Task: estimate the r2SCAN meta-GGA result for monoclinic In7AlP6Sb2 (Pm) (remark: doubtful: the gap is so narrow that the bands may be crossed or inverted).
Answer: computed smallest direct gap 0.049 eV

Experiment gives La2O3 (C-form, Ia-3) an optical gap of 5.6 eV (film, onset of strong absorption, UV absorption edge).
Q: What does SCAN give for A-type lanthanum oxide?
A: The computed smallest direct gap is 4.350 eV.